{"compound": "tetragonal GaNbO4 (gallium orthoniobate)", "space_group": "I-4, No. 82", "method": "HSE06", "calculated smallest direct gap [eV]": 6.553}
{"compound": "orthorhombic ScAlN2", "space_group": "Pmmn, No. 59", "system": "+3% [100] uniaxial strain", "method": "WC", "calculated smallest direct gap [eV]": 0.854}
{"compound": "tetragonal AgGaSe2 (silver selenogallate)", "space_group": "P-4m2, No. 115", "method": "B1WC", "calculated smallest direct gap [eV]": 0.843, "experiment": "AgGaSe2 (chalcopyrite, I-42d): band gap 1.8 eV (298 K)"}
{"compound": "tetragonal KLaF4 (potassium lanthanum tetrafluoride)", "space_group": "P4/mmm, No. 123", "system": "with the lattice vectors of RbLaF4", "method": "HSE06", "calculated smallest direct gap [eV]": 8.904}